Computed values

When a Ga atom (bonded to 4 O; 3.98 Å from the defect) at an O vacancy (charge +2; the missing O was bonded to 1 In, 1 Ga and 1 Zn; nearest metals In at 2.5 Å, Zn at 2.7 Å, Ga at 2.8 Å, Zn at 3.0 Å and In at 3.1 Å) in amorphous InGaZnO4 of low density (5.24 g/cm³) is calculated with HSE06 on r2SCAN geometries (remark: such values missed their lab check; a learned potential made the glass), the ⁷¹Ga quadrupolar coupling constant C_Q is -18.4 MHz.